First-principles data

With GGA-PBEsol, we obtain for Pb2FeNbO6 (Fm-3m) (+1.6% uniaxial strain along [110]) (remark: not the ground state; doubtful: two programs disagree under PBEsol) a DOS near EF (about ±0.2 eV) of 0.192 states/eV per atom.